Computed values

## hydroxylated (101) surface of α-cristobalite SiO2, 4.9 OH nm⁻², all single silanols, reaction O-SiH2(NEt2)* + O3 → O-SiH(NEt2)(OOOH)* (oxidant's insertion; following O-H* + SiH2(NEt2)2 → O-SiH2(NEt2)* + HNEt2; the grafted Si is bonded to one O of the surface), 1.63 nm² supercell
transition-state theory on r²SCAN+rVV10 results
remark: not checked against measurements; a lower path may exist; one determinant describes ozone poorly
log10 of the rate constant of crossing the barrier in s⁻¹ (from the adsorbed state, 300 °C): 10.1
log10 of the rate constant of crossing the barrier in s⁻¹ (from the adsorbed state, 400 °C): 10.6

## β-Si3N4(0001) surface with 6.0 NH2/nm² and 6.0 NH/nm², reaction Ta-N-H* + AlCl3 → Ta-N-AlCl2* + HCl (next cycle's ligand exchange; following N-H* + TaCl5 → N-TaCl4* + HCl and then N-TaCl4* + NH3 → N-TaCl3(NH2)* + HCl and then N-TaCl3(NH2)* + NH3 → N-TaCl2(NH2)2* + HCl and then N-TaCl2(NH2)2* + NH3 → N-TaCl(NH2)3* + HCl and then N-TaCl(NH2)3* + NH3 → N-Ta(NH2)4* + HCl; the grafted Ta is bonded to one NH of the surface), cell area 1.50 nm²
transition-state theory on HSE06-D3(BJ)//r²SCAN+rVV10 results
remark: r2SCAN+rVV10 missed its lab check on barriers; a higher saddle may lie on the way; a lower path may exist; the products lie above the transition state
log10 of the rate constant of crossing the barrier in s⁻¹ (from an intermediate, 100 °C): -4.1
log10 of the rate constant of crossing the barrier in s⁻¹ (from an intermediate, 200 °C): -0.5
log10 of the rate constant of crossing the barrier in s⁻¹ (from an intermediate, 300 °C): 1.8
log10 of the rate constant of crossing the barrier in s⁻¹ (from an intermediate, 400 °C): 3.4